{"compound": "a free-standing (111) film of 5 cation layers cut from monoclinic (P21/c) HfO2", "system": "at +3% biaxial strain, bare", "method": "r²SCAN+rVV10", "remark": "not checked against measurements", "bulk in-plane stress parallel to the 7.48 Å cell axis at the film's strain (negative if compressive) [GPa]": 11.16, "in-plane stress perpendicular to the 7.48 Å cell edge in the bulk crystal at the same strain (tensile positive) [GPa]": 7.90, "magnitude of the in-plane shear stress along the 7.48 Å cell edge in the bulk crystal at the same strain [GPa]": 1.04, "in-plane surface stress τ in the direction of the 7.48 Å cell vector (positive in tension) [N/m]": 3.58, "in-plane surface stress normal to the 7.48 Å lattice vector (positive = tensile) [N/m]": 1.92, "abs. shear surface stress (along the 7.48 Å cell axis) [N/m]": 0.55}